First-principles data

Formula & Space group & System & Theory & Result \\
\hline
hexagonal RbY$_2$CsS$_4$ & P$\bar{6}$m2 & - & hybrid DFT (HSE06) & computed E$_g$ (direct) 3.922 eV; hole effective mass m$_h$* harmonically averaged over directions 0.776 m_0 \\
tetragonal ordered MgS$_{0.2}$Te$_{0.8}$ & I$\bar{4}$m2 & - & DFT (r2SCAN) & computed E$_g$ (direct) 2.793 eV \\
hexagonal Mg$_5$HgO$_6$ & P$\bar{6}$m2 & - & hybrid DFT (HSE06) & computed E$_g$ (direct) 1.104 eV; median of the optical transition energies 10.01 eV \\
cubic CuBC$_4$N$_4$ & P$\bar{4}$3m & (111) biaxial strain, ε = +1.2% & hybrid DFT (HSE06) & computed E$_g$ (direct) 4.967 eV \\
orthorhombic ordered In$_{0.2}$Al$_{0.8}$P & Imm2 & shear strain of +4.5% between the [100] and [001] directions & rev-vdW-DF2 & computed E$_g$ (direct) 1.449 eV \\
MgCdZn2O4 & I-4m2 & +2% biaxial strain in the (001) plane & r²SCAN+D3(BJ) & computed E$_g$ (direct) 2.600 eV \\
monoclinic HfTiRuPtSb2 & Cc & under uniaxial strain of +0.8% in the [010] direction & hybrid DFT (HSE06) & computed E$_g$ (direct) 1.665 eV \\
PbMgSnS3 & Imm2 & - & DFT-PBEsol & computed E$_g$ (direct) 0.882 eV \\
rhombohedral Sr$_2$TeBr$_2$ & R$\bar{3}$m & uniaxial [0001] strain of +1.5% & rev-vdW-DF2 & computed E$_g$ (direct) 2.903 eV \\
SrAgSCl & P4/nmm & +2.4% uniaxial strain along [001] & PBE0 & computed E$_g$ (direct) 2.868 eV \\
CsTlIn2I4 & P2/m & +0.5% uniaxial strain along [010] & hybrid DFT (HSE06) & computed E$_g$ (direct) 2.759 eV \\
Sr3AsBr3 & Pm-3m & - & DD-r²SCANH & computed E$_g$ (direct) 3.109 eV \\
tetragonal LiCaBN$_2$ & I$\bar{4}$m2 & - & sX-LDA & computed E$_g$ (direct) 3.149 eV \\
trigonal CsGeSbI6 & P312 & in the TlGeSbI6 lattice & AM05 & computed E$_g$ (direct) 2.183 eV \\
monoclinic ordered Al$_{1.5}$In$_{0.5}$S$_3$ & Cm & (001) biaxial strain, ε = +2% & DFT-PBEsol & computed E$_g$ (direct) 2.392 eV \\
rhombohedral ordered MgSe$_{0.25}$Te$_{0.75}$ & R3m & - & DD-r²SCANH+SOC & computed E$_g$ (direct) 3.319 eV \\